ωB97X-D3(BJ) predicts that gaseous S(OtBu)2⁺ (doublet, cation of: bis(tert-butoxo)sulfur) has a zero-point vibrational energy (ZPVE) of 6.918 eV.
ωB97X-D3(BJ) gives gaseous La(NHMe)3⁻ (doublet, anion of: tris(methylamido)lanthanum) a zero-point vibrational energy (ZPVE) of 4.256 eV.
ωB97X-D3(BJ) gives gaseous MnCp(CO)(NH3) (name: ammine(carbonyl)(cyclopentadienyl)manganese) (remark: a ground state's spin is unsure) a zero-point vibrational energy (ZPVE) of 3.577 eV.
ωB97X-D3(BJ) predicts that gaseous YCp2Br⁺ (doublet, cation of: bromobis(cyclopentadienyl)yttrium) has a zero-point vibrational energy (ZPVE) of 4.593 eV.
ωB97X-D3(BJ) predicts that gaseous Ti(SiH3)(NMe2)3⁻ (doublet, anion of: tris(dimethylamido)(silyl)titanium) has a zero-point vibrational energy (ZPVE) of 7.235 eV.
ωB97X-D3(BJ) gives gaseous Ti(NHtBu)(OMe)3⁺ (doublet, cation of: (tert-butylamido)trimethoxotitanium) a zero-point vibrational energy (ZPVE) of 7.202 eV.
ωB97X-D3(BJ) predicts that gaseous MgPhCl⁻ (doublet, anion of: chloro(phenyl)magnesium) has a zero-point vibrational energy (ZPVE) of 2.475 eV.
ωB97X-D3(BJ) predicts that gaseous WCl5(OSiMe3)⁻ (doublet, anion of: pentachloro(trimethylsiloxo)tungsten) has a zero-point vibrational energy (ZPVE) of 3.332 eV.
ωB97X-D3(BJ) gives gaseous Cu(nacnac)(OH2)⁺ (doublet, cation of: aqua(N,N'-dimethyl-2,4-pentanediiminato)copper) (remark: a structure keeps a stray imaginary mode) a zero-point vibrational energy (ZPVE) of 5.901 eV.
ωB97X-D3(BJ) gives gaseous WOCl4(thf) (name: tetrachlorooxo(tetrahydrofuran)tungsten) a zero-point vibrational energy (ZPVE) of 3.526 eV.